First-principles data

When the reactant complex of the gas-phase ligand exchange CoCp2 + AlH3 → CoHCp + AlH2Cp (doublet) is calculated with r²SCAN-D4//ωB97X-D3(BJ) (remark: not checked against measurements), the H(298 K) − ΣH(free reactants, 298 K) is -23.4 kJ mol⁻¹. When an interstitial Rh atom (Rh_{i}) in 4H-SiC (net spin 2 μB at charge +1 and 1 μB at charge 0, in a metastable form at charge +1) is calculated with DD-r²SCAN, the mass-weighted lattice relaxation ΔQ between the +1 and 0 charge states is 3.80 amu^½ Å and the largest single-atom relaxation between charge states +1 and 0 is 0.53 Å. We ran r2SCAN on an In atom (neighbours O at 2.06, 2.09, 2.30, 2.35 and 2.38 Å; H at 1.92 Å; nearest metal Zn at 3.14 Å; 1.92 Å from the defect) at an O vacancy holding two H (charge +2; as one H on metal and a hydroxyl; the missing O was bonded to 2 In and 1 Zn; nearest metals In at 2.1 Å, In at 2.1 Å, Zn at 2.6 Å, Zn at 3.6 Å and Zn at 3.6 Å) in low-density amorphous InGaZnO4 (5.53 g/cm³) (remark: such values missed their lab check, which had only other elements; a learned potential made the glass; the sign means little, as η is near 1) and found that its nuclear quadrupole interaction constant C_Q(¹¹⁵In) is 240 MHz and its electric field gradient asymmetry parameter is 0.99. We ran LAK on r²SCAN geometries on an O atom (bonded to 1 In and 2 Ga; 3.00 Å from the defect) at an O vacancy holding two H (charge 0; as two H on metals; the missing O was bonded to 1 In and 2 Ga; nearest metals Ga at 1.9 Å, Ga at 2.0 Å, In at 2.3 Å, In at 3.2 Å and Ga at 3.2 Å) in amorphous In-Ga oxide (In:Ga = 3:1) (remark: such values missed their lab check; a learned potential made the glass) and found that its nuclear quadrupole coupling constant C_Q of ¹⁷O is 4.10 MHz. When cyclo[CH(O)CHCHCHCH]* → C5H5* + O* on the Mo(111) surface is calculated with harmonic transition-state theory on RPBE//rev-vdW-DF2, the 200 °C forward rate constant, log10(k/s⁻¹) is 7.4, the 300 °C forward rate constant, log10(k/s⁻¹) is 8.5, the 400 °C forward rate constant, log10(k/s⁻¹) is 9.2 and the common logarithm of the rate constant of the back reaction in s⁻¹ per site, at 300 °C and unit coverages is -4.6. When interstitial B in BN in F-43m (in its lowest form at each charge) is calculated with HSE06 (remark: not checked against measurements), the transition level (+1/+3) above Ev is 2.11 eV, the pressure dependence of the (+3/+1) level above EV, d(ET − EV)/dP is 9 meV/GPa and the pressure derivative of the (+3/+1) level depth below the conduction-band minimum is -6 meV/GPa. When the CH2C(C)CH2 adsorbate on Ru(10-15) is calculated with optB88-vdW//rev-vdW-DF2 (remark: the same calculation in rev-vdW-DF2 missed its lab check), the formation energy w.r.t. CH4(g) + H2(g) is 2.21 eV. When the reaction O-H* + (O)2Sn(NMe2)2* → (O)3Sn(NMe2)* + HNMe2 (later ligand exchange; following O-H* + Sn(NMe2)4 → O-Sn(NMe2)3* + HNMe2 and then O-H* + O-Sn(NMe2)3* → (O)2Sn(NMe2)2* + HNMe2; the grafted Sn is bonded to two O of the surface) on amorphous SiO2 surface bearing 4.1 OH groups per nm² (1.45 nm² cell) is calculated with RPBE//r²SCAN+rVV10 (remark: not checked against measurements; may be largely strain; one patch of a glass that a learned potential made), the reaction energy ΔEr to the isolated products is 0.23 eV, the reaction energy ΔE before by-product desorption, products adsorbed is -0.29 eV and the E_des of the gaseous product is 0.51 eV. We ran scalar-relativistic r²SCAN on the magnesium–germanium neutral-atom pair in isolation (lowest electronic state found, classical scattering by the repulsive part of the potential, Ge striking Mg at rest, by laboratory energy) (remark: not checked against measurements) and found that its nuclear stopping power per unit atomic number density at 399 eV is 451 eV Å², its nuclear stopping power per unit atomic number density at 1196 eV is 791 eV Å², its nuclear stopping power per unit atomic number density at 3988 eV is 1290 eV Å² and its nuclear stopping power per unit atomic number density at 11965 eV is 1770 eV Å². We ran HSE06 on the vacancy-Zr pair (V_{O}–Zr_{Hf}) in monoclinic HfO2 in P21/c, No. 14 (on the O site with 4 Hf neighbours at a mean 2.20 Å, net spin 1 μB at charge -1 and 0 μB at charge -2) (remark: the spin is unsure; such values missed their lab check) and found that its relaxation energy in charge state -1, from the equilibrium geometry of charge state -2 is 0.69 eV, its Huang–Rhys factor for lattice relaxation after the charge-state change -2 → -1, evaluated in charge state -1 is 17, its accepting-mode phonon energy ħΩ for charge state -1, along the -1/-2 configuration coordinate is 30 meV, its relaxation energy in charge state -2, from the equilibrium geometry of charge state -1 is 0.59 eV, its Huang–Rhys factor for lattice relaxation after the charge-state change -1 → -2, evaluated in charge state -2 is 14 and its accepting-mode phonon energy ħΩ for charge state -2, along the -1/-2 configuration coordinate is 29 meV. When a Si dangling bond back-bonded to three O atoms near the SiO2/Si(110) interface (4.3 Å into the amorphous SiO2 from interface 2, total charge 0, reaction: Si• + HF → Si-F + H) is calculated with RPBE (remark: one path at one site in one model; the released atom ends up bonded, not free; may include a change elsewhere in the stack; the reactants have a lower arrangement; not checked against measurements), the EIS relative to neutral DB + HF(g) is 0.57 eV. When the splitting of a free MoI4 molecule into neutral MoI3 and I fragments is calculated with PBE0-D3(BJ)//ωB97X-D3(BJ) (remark: not checked against measurements), the bond dissociation energy at 0 K is 2.34 eV. When the etch step (*O)2(*SiH)SiF + HF(g) + H2O(g) → (*O)2SiF2 + *SiH2 + H2O(g) (HF breaking the Si-Si dimer bond, with H2O as the proton's relay; O inserted in two of its back bonds) on Si(100)-(2×1) surface with every surface dimer terminated by one H per atom (1.18 nm² cell) is calculated with transition-state theory on rev-vdW-DF2//r²SCAN+rVV10 (remark: r2SCAN+rVV10 missed its lab check on barriers), the log10 of the rate constant (s⁻¹) from the adsorbed state at 25 °C is -8.3, the log10 of the rate constant (s⁻¹) from the adsorbed state at 250 °C is -0.3 and the log10 of the rate constant (s⁻¹) from the adsorbed state at 600 °C is 3.9. We ran r²SCAN on r²SCAN+rVV10 geometries on an O atom (in CO; bonded to C) of reacted Mo(CO)6 (split into C5MoO5 (on Al and Ni) and CO (on Ni)) on clean NiAl(110) (coverage 1.08 per nm²) (remark: other products may be lower) and found that its ground-state QTAIM charge of O is -1.13 e, its atoms-in-molecules (AIM) charge on O with the core vacancy present and its charge counted is -0.72 e and its Bader electrons gained by the adsorbate upon core-hole creation (overestimates the charge transfer) is 1.03. We ran HSE06 on r²SCAN+rVV10 geometries on polar orthorhombic (Pca21) HfO2 with Ca on 3.12% of the cation sites and compensating vacancies on 1.56% of the O sites ((001) film at +3% biaxial strain, one quasi-random Hf31CaO63 cell, uniform polarization reversal with the polar and spacer layers swapping roles) and found that its calculated band gap Eg (at the transition state) is 5.3 eV. When a free-standing 0.85 nm diameter [110] nanowire of cubic CoAl in Pm-3m, No. 221 (20 atoms per repeat, as Al10Co10, 300 K, current along the wire) is calculated with r²SCAN on rescaled PBEsol geometries (remark: not checked against measurements; very sensitive to the Fermi level), the ballistic quantum conductance at ΔEF = -0.2 eV is 4.84 G₀, the ballistic quantum conductance at ΔEF = -0.1 eV is 3.45 G₀, the ballistic quantum conductance at ΔEF = +0.1 eV is 2.44 G₀ and the ballistic quantum conductance at ΔEF = +0.2 eV is 3.34 G₀.